We ran PBEsol+DMFT on an Au dopant on a Mg site in MgV₂O₄ in I4₁/amd, #141 (1 in 4) (remark: not the ground state) and found that its largest screened d-shell local moment in the paramagnetic phase is 1.906 μ_B and its max. d-shell μ_inst is 2.142 μ_B.

We ran GGA-PBEsol on Co₄PtNi in P6/mmm, #191 and found that its elastic modulus C13 is 136.3 GPa, its elastic modulus C33 is 439.3 GPa, its elastic modulus C44 is 44.16 GPa, its maximum atom-resolved spin moment is 1.783 μ_B, its Poisson's ratio from the Hill-averaged bulk and shear moduli is 0.338 and its longitudinal sound velocity vl (polycrystalline) is 5.470 km s⁻¹.

We ran r2SCAN-L on a Bi dopant on a Sn site in Ag₄Sn₂Se₅ in C2/m, #12 (1 in 6) (remark: doubtful: it includes the strain energy of another functional's geometry) and found that its substitution energy E_sub is -0.08 eV.

When V₃Mo₅ in P4/mmm, #123 is calculated with r2SCAN+SOC, the electronic DOS in a window of about ±0.4 eV centered on the Fermi energy is 0.593 states/eV per atom.